First-principles data

HSE gives SiC2H3F3 (Pma2) a calculated smallest direct gap of 7.64 eV.
HSE predicts that TiHfF₆ (Fm3̄m) has a calculated smallest direct gap of 2.62 eV and a calculated band gap in the presence of spin-orbit coupling of 2.45 eV.